Ca4Mg2As2BiSb [Cm], +1% uniaxial strain along [001] / DFT-r2SCAN / theoretical minimum direct band gap: 1.353 eV
ZnSe (zinc(II) selenide) [P4_2/mnm], (100) in-plane biaxial strain of +0.75% / DFT-HSE06 / theoretical minimum direct band gap: 2.398 eV / orientationally averaged effective hole mass (harmonic average): 0.412 m_0 / strain-induced change in total energy: 0.719 meV/atom / ⟨σ∥⟩ (tension positive): 0.679 GPa [experiment: unstrained ZnSe (F-43m): band gap = 2.67 eV (300 K, direct), hole mass = 0.6 m_e (density-of-states)]
C16H10ZnN4S4 [C2], (010) in-plane biaxial strain of +1% / DD-r2SCANH / theoretical minimum direct band gap: 4.890 eV
ordered Mg0.4Hg0.6Se0.2S0.2Te0.6 [C222_1], using the Mg2Cd3SeSTe3 cell parameters / PBEsol+U / theoretical minimum direct band gap: 0.269 eV
CaMo2O8Pb [I-4] / DFT-HSE06 / theoretical minimum direct band gap: 4.423 eV / orientationally averaged effective hole mass (harmonic average): 1.839 m_0
BGaIn2P4 [I-42m] / r2SCAN+SOC / theoretical minimum direct band gap: 1.063 eV
AcFeH6Li [P3m1], ε = -1.5% along [0001], all other strain components zero / DFT-HSE06 / theoretical minimum direct band gap: 2.811 eV / strain-induced change in total energy: 0.963 meV/atom / uniaxial tensile stress (negative in compression): -1.783 GPa
ordered In0.625Ga0.375Se [P3m1], +1% [11-20] uniaxial strain / PBEsol+D3(BJ) / theoretical minimum direct band gap: 0.333 eV